First-principles data

r2SCAN gives monoclinic La$_{2}$O$_{2}$(SeO$_{3}$) in Pc an elastic constant C$_{11}$ of 82.3 GPa, an elastic constant C$_{12}$ of 16.0 GPa, an elastic constant C$_{13}$ of 28.4 GPa, an elastic constant C$_{22}$ of 79.1 GPa, an elastic constant C$_{23}$ of 30.1 GPa and an elastic constant C$_{33}$ of 122 GPa.
r2SCAN gives hexagonal CuS a shortest S–S bond length of 2.10 Å and a first-neighbor distance r(Cu–S) of 2.18 Å.